Calculated properties

* reaction of H3O⁺(aq) with the InN model cluster In(OH)2(H2O)-NH2 that hydrolyzes the In–N bond, microsolvated by 3 additional H2O, c(etchant) = 1 mol/L, bond hydrolysis: r2SCAN-D4/SMD//B3LYP-D4 (remark: this method missed its lab check; includes the metal's uptake of water; the metal may hold too few waters) ΔGRC relative to isolated reactants (T = 25 °C) -44.9 kJ/mol, transition-state Gibbs energy with respect to the separated reactants (In–N scission, 25 °C) 3.4 kJ/mol, ΔG of the product complex vs. separated reactants (25 °C) -34.3 kJ/mol
* stack of two oppositely oriented PtS2 monolayers halfway between the AbC AcB and AbC BaC arrangements, compressed along the stacking direction at 4 GPa, stacking written bottom first, anions in caps: DFT (LDA) (remark: not checked against measurements) stacking energy (enthalpy) referenced to AbC AcB 61.38 meV per unit cell, interlayer spacing d (between the facing atomic planes) 2.446 Å
* e + In(NCO)2 → NCO + In(NCO)+ + 2e (dissociative ionization, gas phase): CCSD(T)//ωB97X-D3(BJ) (remark: not checked against measurements) thermochemical onset at 0 K 11.03 eV
* aqueous cleavage of the Si-N bond of SiCl(OH)2-NHSiH3 (a cluster model of nitride with leftover Cl) by acid hydrolysis with H3O⁺, with 3 extra explicit water molecules and 1 M etchant, via an associative route: ωB97M-V/C-PCM//B3LYP-D4 (remark: this method missed its lab check) ΔG of the product complex vs. separated reactants (25 °C) -35.8 kJ/mol
* m-HfO2, nickel interstitial (Ni_i), charge +3, spin 1/2, about C1 symmetry, nucleus: O with 4 Hf at 2.15 to 2.34 Å and 1 Ni at 2.42 Å, 2.42 Å from the atom with the most spin: r2SCAN on HSE06 geometries (remark: in a test radical the isotropic part was over 25% off the all-electron value) ¹⁷O isotropic hyperfine coupling constant -36.0 MHz, anisotropic part b of the ¹⁷O hyperfine interaction (A∥ = a_iso + 2b) -19.8 MHz
* clean germanium (001) surface with a 2×1 reconstruction, reaction AsH3(g) → AsH2* + H* (dissociative adsorption; AsH2 goes to the Ge atom and H to the Sn atom) at neighbouring atoms of two dimers in one row (bare Ge and bare Sn), A = 2.56 nm² per surface cell: HSE06-D3(BJ)//r2SCAN+rVV10 (remark: r2SCAN+rVV10 missed its lab check on barriers) saddle-point energy relative to the separated reactants -0.26 eV, reverse barrier 0.94 eV
* amorphous SiN:H containing 20 at.% hydrogen (modeled as Si44N62H26), reaction Si-N + CH3OH → Si-OCH3 + H-N of one molecule with one Si-N bond, at one 1.79 Å bond picked for a low transition state and for a low product, with the attacked Si bonded to 1 H and 3 N, and the leaving N to 1 H and 2 Si at angles of 109° and 136° to the bond, before the molecule comes: r2SCAN+rVV10 (remark: the glass is a bond-switching model) Bader effective charge of the Si being attacked 3.00 e, Bader charge on the leaving N atom -1.95 e
* diamond cubic Si in Fd-3m, Ge on Si's site next to interstitial N, charge 0, spin 1/2, about Cs symmetry, nucleus: Ge with 4 Si at 2.41 to 2.49 Å, part of the defect, 3.98 Å from the atom with the most spin: PBEsol on HSE06 geometries Voronoi spin population of the atom 0.003 electrons